Computed values

At the DFT (r2SCAN) level, a Zn atom (bonded to 5 O; to 4 O without the defect; 3.68 Å from the defect) at an O vacancy holding two H (charge +2; as one H on metal and a hydroxyl; the missing O was bonded to 2 In, 1 Ga and 1 Zn; nearest metals Ga at 1.9 Å, Zn at 2.1 Å, In at 2.3 Å, In at 2.5 Å and Zn at 3.3 Å) in a-InGaZnO4 obtained at a quenching rate of 3 K ps⁻¹ (remark: not checked against measurements; a learned potential made the glass; without the cell's charged background, about 0.2 eV higher per unit of positive charge; with the core hole its sign may differ) shows an initial-state Zn 1s core-level shift (CLS) from the mean Zn binding energy in the defect-free film of 0.02 eV and an initial-state Zn 1s core-level binding energy shift relative to the same atom in the defect-free structure of 0.02 eV.